Simulation summary

Calculations on the pre-reaction complex of the gas-phase protolysis ScCl3 + PH3 → Sc(PH2)Cl2 + HCl (singlet spin state) with PW6B95-D3(BJ)//ωB97X-D3(BJ) (remark: not checked against measurements) yield a 298 K enthalpy referenced to the isolated reactants of -86.7 kJ mol⁻¹.
Calculations on an intermediate of the gas-phase oxygen transfer Ir(CH2CHCH2)(CO)3 + N2O → IrO(CH2CHCH2)(CO)3 + N2 (singlet, in which the incoming O or N is bound to a CO's carbon) with PBE0-D3(BJ)//ωB97X-D3(BJ) (remark: not checked against measurements) yield a 298 K enthalpy referenced to the isolated reactants of -196.8 kJ mol⁻¹.